SevenNet-l3i5 (machine-learned potential) predicts that NbMo₂C₂ in No. 166 has a C44 of 105.8 GPa, a ν_VRH of 0.343, a polycrystalline P-wave velocity of 6.925 km/s, a polycrystalline shear wave velocity of 3.386 km/s and a Debye temperature (elastic) of 491.3 K.

PET-OMat-S (machine-learned potential) gives Zr₃ScPt₄Pd₈ in No. 139 a C44 of 101.6 GPa, a ν_VRH of 0.296, a polycrystalline P-wave velocity of 4.821 km/s, a polycrystalline shear wave velocity of 2.594 km/s and a Debye temperature (elastic) of 340.1 K.

PET-OMat-S (machine-learned potential) predicts that Pt₇Pd₂ in No. 189 has a C44 of 6.84 GPa, a ν_VRH of 0.449, a polycrystalline P-wave velocity of 3.661 km/s, a polycrystalline shear wave velocity of 1.111 km/s and a Debye temperature (elastic) of 150.6 K.

PET-OMat-S (machine-learned potential) gives Na₃Ag₃Zn₂NiO₆ in No. 157 a C44 of 5.11 GPa, a ν_VRH of 0.407, a polycrystalline P-wave velocity of 3.712 km/s, a polycrystalline shear wave velocity of 1.468 km/s and a Debye temperature (elastic) of 206.0 K.

PET-OMat-S (machine-learned potential) gives Sr₂Zn₂SiGe in No. 187 a C44 of 30.42 GPa, a ν_VRH of 0.192, a polycrystalline P-wave velocity of 4.500 km/s, a polycrystalline shear wave velocity of 2.778 km/s and a Debye temperature (elastic) of 313.1 K.

r2SCAN gives B2 InY in Pm-3m a C44 of 47.86 GPa and a ν_VRH of 0.335.

PET-OMAD-S (machine-learned potential) predicts that Cs₂Na₂Mg₄Sb₃As in No. 107 has a C44 of 4.69 GPa, a ν_VRH of 0.275, a polycrystalline P-wave velocity of 2.864 km/s, a polycrystalline shear wave velocity of 1.597 km/s and a Debye temperature (elastic) of 166.3 K.

BLYP predicts that Y₂AuZn in No. 225 has a C44 of 31.67 GPa, a ν_VRH of 0.339, a polycrystalline P-wave velocity of 3.635 km/s, a polycrystalline shear wave velocity of 1.792 km/s and a Debye temperature (elastic) of 208.2 K.

PET-OMat-S (machine-learned potential) predicts that Zr₆NO in No. 148 has a C44 of 67.15 GPa, a ν_VRH of 0.298, a polycrystalline P-wave velocity of 5.588 km/s, a polycrystalline shear wave velocity of 2.996 km/s and a Debye temperature (elastic) of 379.1 K.

SevenNet-l3i5 (machine-learned potential) predicts that FeNiF6 in R-3 has a C44 of 42.10 GPa, a ν_VRH of 0.089, a polycrystalline P-wave velocity of 4.100 km/s, a polycrystalline shear wave velocity of 2.754 km/s and a Debye temperature (elastic) of 383.4 K.

PET-OMat-S (machine-learned potential) gives CuFe₄AlTe₈ in No. 111 (remark: not the ground state) a C44 of 7.74 GPa, a ν_VRH of 0.374, a polycrystalline P-wave velocity of 2.456 km/s, a polycrystalline shear wave velocity of 1.103 km/s and a Debye temperature (elastic) of 120.6 K.

PET-OMat-S (machine-learned potential) gives CdZn₃S₄ in No. 121 a C44 of 40.07 GPa, a ν_VRH of 0.303, a polycrystalline P-wave velocity of 4.966 km/s, a polycrystalline shear wave velocity of 2.640 km/s and a Debye temperature (elastic) of 315.6 K.

PET-OMat-S (machine-learned potential) predicts that Hf2Ir2Co2InGa in P-4m2 has a C44 of 91.47 GPa, a ν_VRH of 0.352, a polycrystalline P-wave velocity of 4.282 km/s, a polycrystalline shear wave velocity of 2.048 km/s and a Debye temperature (elastic) of 273.5 K.

PET-OMat-S (machine-learned potential) predicts that TiMo₂Si₃C₆ in No. 156 has a C44 of 37.19 GPa, a ν_VRH of 0.344, a polycrystalline P-wave velocity of 7.735 km/s, a polycrystalline shear wave velocity of 3.771 km/s and a Debye temperature (elastic) of 554.7 K.

PET-MAD-S 1.6 (machine-learned potential) predicts that Y3RuZn3Ge2 in P-62m has a C44 of 69.59 GPa, a ν_VRH of 0.230, a polycrystalline P-wave velocity of 4.716 km/s, a polycrystalline shear wave velocity of 2.792 km/s and a Debye temperature (elastic) of 342.5 K.

MACE-MPA-0 (machine-learned potential) predicts that Co2Ni in P-3m1 has a C44 of 93.39 GPa, a ν_VRH of 0.279, a polycrystalline P-wave velocity of 6.207 km/s, a polycrystalline shear wave velocity of 3.435 km/s and a Debye temperature (elastic) of 513.2 K.

MACE-MPA-0 (machine-learned potential) predicts that CrPt₇ in No. 139 has a C44 of 89.02 GPa, a ν_VRH of 0.358, a polycrystalline P-wave velocity of 4.301 km/s, a polycrystalline shear wave velocity of 2.025 km/s and a Debye temperature (elastic) of 273.2 K.

PET-OMAD-S (machine-learned potential) predicts that NbZrInAl in No. 99 has a C44 of 91.12 GPa, a ν_VRH of 0.339, a polycrystalline P-wave velocity of 4.915 km/s, a polycrystalline shear wave velocity of 2.425 km/s and a Debye temperature (elastic) of 305.1 K.

SevenNet-l3i5 (machine-learned potential) predicts that SrMgPd₄Sn₂ in No. 166 has a C44 of 18.44 GPa, a ν_VRH of 0.377, a polycrystalline P-wave velocity of 3.564 km/s, a polycrystalline shear wave velocity of 1.583 km/s and a Debye temperature (elastic) of 194.1 K.

PET-OMat-S (machine-learned potential) predicts that Nb₃Pt₅ in No. 123 has a C44 of 107.5 GPa, a ν_VRH of 0.309, a polycrystalline P-wave velocity of 4.626 km/s, a polycrystalline shear wave velocity of 2.433 km/s and a Debye temperature (elastic) of 319.4 K.

MACE-MPA-0 (machine-learned potential) predicts that Ge₇Si₆C in No. 160 has a C44 of 35.15 GPa, a ν_VRH of 0.277, a H_V (empirical estimate) of 5.942 GPa, a polycrystalline P-wave velocity of 5.654 km/s, a polycrystalline shear wave velocity of 3.141 km/s and a Debye temperature (elastic) of 380.6 K.

MACE-MPA-0 (machine-learned potential) gives CaNiPH in No. 186 a C44 of 32.65 GPa, a ν_VRH of 0.319, a polycrystalline P-wave velocity of 5.718 km/s, a polycrystalline shear wave velocity of 2.951 km/s and a Debye temperature (elastic) of 398.8 K.

PET-OMat-S (machine-learned potential) gives ZrCuGe in No. 139 a C44 of 59.31 GPa, a ν_VRH of 0.263, a polycrystalline P-wave velocity of 5.395 km/s, a polycrystalline shear wave velocity of 3.059 km/s and a Debye temperature (elastic) of 397.1 K.

PET-OMat-S (machine-learned potential) predicts that W₃MoCu₂Ga₁₀ in No. 123 has a C44 of 70.80 GPa, a ν_VRH of 0.261, a polycrystalline P-wave velocity of 4.944 km/s, a polycrystalline shear wave velocity of 2.811 km/s and a Debye temperature (elastic) of 377.1 K.